crystal	symmetry	case	method	calculated E$_{gap}$ [eV]	observed
Cs$_{3}$RbBr$_{2}$I$_{2}$	R$\bar{3}$m, No. 166	-	HSE06@PBE	4.8	-
Cd$_{2}$PCl(11$\bar{2}$0) surface	R3m, No. 160	film 10.8 angstroms in thickness	WC	0.8	-
nickel germanide Ni$_{3}$Ge$_{2}$	P$\bar{6}$m2, No. 187	(11$\bar{2}$0)-oriented surface, film 7.7 angstroms in thickness	DFT (PBEsol)	0.0	-
Pt2SSe3	Pm	-	DFT (PBE)	0.0	-
sodium silver lithium selenide NaAgLi$_{2}$Se$_{2}$	P$\bar{4}$m2, No. 115	-	hybrid DFT (HSE06)	2.2	-
zinc-blende cadmium telluride(110) surface	-	film 9.4 angstroms in thickness	HSE06@PBE	2.0	bulk CdTe (zincblende, F-43m): band gap = 1.56 eV (300 K)
ordered In$_{0.5}$Ga$_{0.5}$S	R3m, No. 160	2D slab, 3 ML	HSE06@PBE	1.9	-
BiAsO$_{4}$ (bismuth(III) arsenate)	I4$_{1}$/a, No. 88	(001)-oriented surface, film 11.9 angstroms in thickness	DFT (PBE)	2.4	-
tetragonal zirconium dioxide(100) surface	-	film 9.0 angstroms in thickness	DFT (PBE)	3.0	bulk ZrO2 (tetragonal, P42/nmc): band gap = 5.8 eV
LuSi$_{2}$NbO$_{8}$	I$\bar{4}$m2, No. 119	-	hybrid DFT (HSE06)	4.4	-
YAlO$_{3}$ (yttrium orthoaluminate)	R$\bar{3}$c, No. 167	-	hybrid DFT (HSE06)	6.8	-
WMo3Te6S2	Pm	-	DFT-LDA	0.6	-